First-principles data

Calculations on ZrPdZn (P-62m) with r2SCAN meta-GGA yield a (ρλ)_max (worst transport axis) of 23.5 ×10⁻¹⁶ Ω m². With r2SCAN meta-GGA, we obtain for hexagonal MnPTa (P6̄2m) a (ρλ)_max (worst transport axis) of 27.4 ×10⁻¹⁶ Ω m² and a spin polarization of the current of 5 %.